Simulation summary

[SCAN] Fe₃Ni [Cmmm]: theoretical band-gap energy = 0.00 eV
[WC] C₄H₁₆Cl₆N₂Pt [Immm], -2.4% uniaxial strain along [100], other dimensions held (remark: doubtful): hole effective mass mh* harmonically averaged over directions = 4.758 m_0
[HSE12s] CrPd₆Au₂ [C2/m] (remark: not the ground state): density of states N(E) averaged over approximately EF ± 0.2 eV = 0.347 states/eV per atom, spin polarization P close to the Fermi level = 29.82 %, maximum local spin moment = 3.716 μ_B
[PET-OMat-S (machine-learned potential)] NbAs₂ [C2/m], +2.4% biaxial strain in the (001) plane: energy relative to the unstrained structure = 14.65 meV/atom, mean in-plane normal stress in the tension-positive convention = 4.851 GPa